Crystal, Space group, Case, Functional, Remark, Result
MoCoNi₂Si₅ (100), "Imm2, #44", 5.7 Å film, PBEsol, -, density of states within about 0.2 eV of the Fermi level 0.471 states/eV per atom
ScRhCu₂ (100), "I4/mmm, #139", 5.5 Å film, LDA, -, surface energy 2.58 J/m2
K₂NaCdF₆, "I4/m, #87", "Hg_Cd, 1 in 4", LDA, doubtful: it includes the strain energy of another functional's geometry, substitution energy 1.36 eV
Y₂ZnAl (110), "Fm-3m, #225", 10.0 Å film, mBEEF, -, work function 3.68 eV
PtAgF₄, "Fmmm, #69", "Ir_Pt, 1 in 4", SOGGA, doubtful: it includes the strain energy of another functional's geometry, substitution energy 0.30 eV
YNbN₂ (100), "Pnma, #62", 11.2 Å film, AM05, -, density of states within about 0.2 eV of the Fermi level 0.360 states/eV per atom
Cr₂TaNbC₄ (11-20), "R-3m, #166", 7.7 Å film, HSE06, -, computed band gap 0.00 eV
NbIr, "Pmma, #51", "Fe_Nb (site 2 of 2), 1 in 12", HSE06, doubtful, net spin moment of the cell 2.475 μB
Ni3N, P6322, -, PBEsol, -, density of states within about 0.4 eV of the Fermi level 0.700 states/eV per atom
Zr₃Nb₂Ge₃, "P6₃/mcm, #193", "Sn_Ge, 1 in 12", PET-MAD-S 1.6 (machine-learned potential), -, substitution energy 0.95 eV
Sr₅CaAs₄P₂, "Amm2, #38", -, LDA, -, computed band gap 0.00 eV
Sc₂Cu₂Bi, "P4/mbm, #127", "Va_Cu×, 30-atom cell", PBEsol, -, density of states within about 0.4 eV of the Fermi level 0.597 states/eV per atom